Calculated properties

compound & functional & remark & E°_red (vs. SHE) [V] \\
\hline
aqueous half-reaction [MoOF3(HF)(H2O)] + e⁻ ⇌ [MoF4(OH)(H2O)]⁻ & PBE0-D3(BJ)/SMD//B3LYP-D4 with no outer waters and a literature proton hydration energy & the same calculation in ωB97M-V/SMD missed its lab check; the method's mean absolute error on like measurements is 0.38 V & 0.17 \\